DFT results

Calculations on V_Ge× in monoclinic Lu₂Ge₂O₇ (lutetium pyrogermanate) (space group C2/m, #12) (vs. pure elements, 33 atoms/cell) with DFT (PBEsol) yield an E_f of 12.34 eV.
With DFT (r2SCAN), we obtain for Se_Te× in monoclinic CuMnSeTe (space group Cm, #8) (vs. pure elements, 32 atoms/cell) (remark: doubtful: it includes the strain energy of another functional's geometry) an E_f of -0.59 eV.
With DFT (r2SCAN), we obtain for V_Ti× in cubic TiPd₇ (space group Fm-3m, #225) (Ti-rich environment, 32 atoms per supercell) an E_f of 2.68 eV.
With r²SCAN+SOC, we obtain for V_Mo× (site 1 of 2) in trigonal WMo₂AlN₄ (space group P3m1, #156) (vs. pure elements, 32 atoms/cell) (remark: doubtful: it includes the strain energy of another functional's geometry) an E_f of 0.95 eV.
Calculations on V_In× (site 3 of 4) in monoclinic ScIn₄GaN₆ (space group Cm, #8) (vs. pure elements, 36 atoms/cell) with DFT (LDA) (remark: doubtful: it includes the strain energy of another functional's geometry) yield an E_f of 6.82 eV.
With hybrid DFT (HSE06), we obtain for In_Ti× in tetragonal Ti₄AgIn₃ (space group I4/mmm, #139) (vs. pure elements, 32 atoms/cell) (remark: doubtful: it includes the strain energy of another functional's geometry) an E_f of 0.48 eV.
Calculations on Cᵢ× in monoclinic Co₅Ag₃ (space group P2/m, #10) (Ag-rich environment, 32 atoms per supercell) with DFT (PBEsol) yield an E_f of 1.12 eV.
Calculations on Al_Cu× (site 2 of 2) in tetragonal Ti₂RhPtCu₂Al₂ (space group P-4m2, #115) (vs. pure elements, 32 atoms/cell) with PET-OMat-S (machine-learned potential) yield an E_f of -0.19 eV.
With hybrid DFT (HSE06), we obtain for V_La× (7-fold site) in orthorhombic La₂NiS (space group Cmcm, #63) (vs. pure elements, 32 atoms/cell) (remark: doubtful: it includes the strain energy of another functional's geometry) an E_f of 2.92 eV.
With DFT (r2SCAN), we obtain for a neutral Ti-on-S antisite (3-fold site) in a sheet of TiS3 (32-atom cell, Ti-rich) an E_f of -2.10 eV.
Calculations on V_Al× (site 4 of 4) in monoclinic YSc₃Al₄N₈ (space group Cm, #8) (vs. pure elements, 48 atoms/cell) with r²SCAN+D3(BJ) yield an E_f of 7.97 eV.
Calculations on a neutral In interstitial in InGa6P7 (space group P1) (28-atom cell, from the pure elements) with PBEsol+D3 (remark: doubtful: it includes the strain energy of another functional's geometry) yield an E_f of 3.70 eV.
With DFT (PBEsol), we obtain for V_Te× (site 1 of 2) in orthorhombic HgZnTe₂ (space group Pna2₁, #33) (vs. pure elements, 32 atoms/cell) an E_f of 1.81 eV.
Calculations on a neutral Al vacancy (next to 8 Cu) in RuNiCu8Al2 (space group P3m1) (36-atom cell, from the pure elements) with DFT (PBEsol) (remark: doubtful) yield an E_f of 1.48 eV.
With PET-OMAD-S (machine-learned potential), we obtain for V_Te× (site 2 of 2) in a sheet of Mo₅Se₈Te₂ (vs. pure elements, 30 atoms/cell) an E_f of 2.19 eV.
Calculations on a neutral Mg vacancy (next to 12 Mg) in Mg14ZnGa (space group P-6m2) (48-atom cell, from the pure elements) with hybrid DFT (HSE06) (remark: doubtful: it includes the strain energy of another functional's geometry) yield an E_f of 0.61 eV.
With optPBE-vdW, we obtain for neutral antisite vanadium on the Pt sublattice in orthorhombic V₂RhPt (space group Cmmm, #65) (vs. pure elements, 32 atoms/cell) (remark: doubtful: it includes the strain energy of another functional's geometry) an E_f of 1.47 eV.
With hybrid DFT (HSE06), we obtain for v_Ga× in orthorhombic V₃GaN (space group Cmcm, #63) (vs. pure elements, 30 atoms/cell) (remark: doubtful: it includes the strain energy of another functional's geometry) an E_f of 2.97 eV.
Calculations on Zr_Zn× in monoclinic ZrCu₉Zn₂ (space group C2/m, #12) (vs. pure elements, 36 atoms/cell) with hybrid DFT (HSE06) (remark: doubtful: it includes the strain energy of another functional's geometry) yield an E_f of -0.71 eV.
Calculations on V_Ge× in tetragonal WMoGeSi₃ (space group P4/mmm, #123) (vs. pure elements, 48 atoms/cell) with r²SCAN+D3(BJ) yield an E_f of 2.35 eV.
With r²SCAN+rVV10, we obtain for V_Si× (site 4 of 7) in monoclinic Ge₃Si₁₃ (space group C2, #5) (Ge-rich environment, 48 atoms per supercell) an E_f of 3.98 eV.
Calculations on Pt_Cu× (site 1 of 6) in monoclinic Pt₂Cu₃ (space group Pm, #6) (Cu-rich environment, 30 atoms per supercell) with DFT (PBEsol) yield an E_f of 0.20 eV.
With DFT (PBEsol), we obtain for Pd_Zn× in tetragonal ZrPd₆Zn (space group P4/mmm, #123) (vs. pure elements, 32 atoms/cell) an E_f of 1.30 eV.
Calculations on a neutral Ti vacancy (8-fold site) in Ti3Mo2Si3 (space group Amm2) (32-atom cell, from the pure elements) with DFT (r2SCAN) yield an E_f of 2.54 eV.